Calculated properties

Compound	Case	Functional	Result
fluorinated bixbyite In2O3(111), with 10.1 F per nm²	recoil ejection of O from the surface, kick along the outward normal to the O atom, which has 4 O-In bonds to the surface and lies 2.36 Å below the highest atom, 1.78 nm² cell at 0 K, one trajectory after a recoil of 8.522 eV	r2SCAN molecular dynamics	height of the O atom above its initial position at 5.37 fs 0.54 Å; height of the O atom above its initial position at 11.05 fs 1.07 Å; height of the O atom above its initial position at 16.34 fs 1.52 Å; height of the O atom above its initial position at 24.33 fs 2.04 Å; height of the O atom above its initial position at 35.29 fs 2.57 Å; height of the O atom above its initial position at 49.17 fs 3.08 Å
fluorinated monoclinic HfO2(001), with 7.6 bridging F per nm²	recoil ejection of O from the surface, kick 25° from the outward normal at a random open azimuth to the O atom, which has 2 O-Hf bonds to the surface and lies 0.21 Å below the highest atom, 1.06 nm² cell at 0 K, one trajectory after a recoil of 13.11 eV	r2SCAN molecular dynamics	height of the O atom above its initial position at 5.13 fs 0.57 Å; height of the O atom above its initial position at 10.07 fs 1.03 Å; height of the O atom above its initial position at 16.87 fs 1.54 Å; height of the O atom above its initial position at 25.85 fs 2.05 Å; height of the O atom above its initial position at 37.25 fs 2.55 Å; height of the O atom above its initial position at 51.47 fs 3.03 Å
initially bare cubic TaN(100), then modified (added O: 7.8 per nm²)	recoil ejection of O from the surface, kick along the outward normal to the O atom, which has 2 O-Ta bonds to the surface and is outermost, 0.77 nm² cell at 0 K, one trajectory after a recoil of 11.1 eV	r2SCAN molecular dynamics	height of the O atom above its initial position at 54.72 fs 3.52 Å
fluorinated α-Al2O3 (0001) surface bearing 15.3 bridging F atoms/nm²	recoil ejection of O from the surface, one run with a 20.51 eV kick on the O atom 2.07 Å under the highest atom, 4-fold O-Al bonded to the surface, 25° from the outward normal at a random open azimuth, 1.37 nm² surface cell at 0 K	r2SCAN molecular dynamics	height of the O atom above its initial position at 67.84 fs 3.56 Å; height of the O atom above its initial position at 85.84 fs 4.07 Å; height of the O atom above its initial position at 103.58 fs 4.56 Å